First-principles data

formula, system, theory, remark, 298 K enthalpy referenced to the isolated reactants [kJ/mol]
"reaction intermediate of NbI5 + Al(C2H5)3 → Nb(C2H5)I4 + Al(C2H5)2I (ligand exchange, gas phase)", "singlet, with both the reactant and the product bonds", r2SCAN-D4//ωB97X-D3(BJ), not checked against measurements, -43.1
reactant complex (RC) for the ligand-exchange reaction WH3Cl2 + BH3 → WH4Cl + BH2Cl in the gas phase, S = 1/2, ωB97M-V//ωB97X-D3(BJ), not checked against measurements; a structure keeps a stray imaginary mode; strong spin-orbit coupling is left out, -144.1